First-principles data

Zn₂AlIn₃O₈ in R3̄m by hybrid DFT (HSE06) (remark: doubtful: it includes the strain energy of another functional's geometry) => E_mix (ref. ZnAl₂O₄ and ZnIn₂O₄, both Fd3̄m) 53.05 meV per atom